First-principles data

Formula & Space group & Case & Functional & Remark & Result \\
\hline
monoclinic Ga1 In1 O3 & No. 8 & [010] axis strained uniaxially by -1% & PBEsol & - & longest Ga–neighbour distance in the first coordination sphere 2.101 Å; average Poisson strain 0.265 % \\
monoclinic Al1 As4 Ga3 & No. 8 & ε_biax = -0.5% in the (001) plane & PBEsol & - & longest Ga–neighbour distance in the first coordination sphere 2.451 Å; perpendicular strain ε⊥ along the (001) normal 0.378 % \\
orthorhombic Al1 Ga5 P6 & No. 21 & ε_biax = -2.4% in the (001) plane & r2SCAN & - & longest Ga–neighbour distance in the first coordination sphere 2.343 Å; perpendicular strain ε⊥ along the (001) normal 2.067 % \\
orthorhombic Al1 Ga1 Ti2 & No. 47 & ε_biax = -2% in the (001) plane & PBE & doubtful & longest Ga–neighbour distance in the first coordination sphere 2.866 Å \\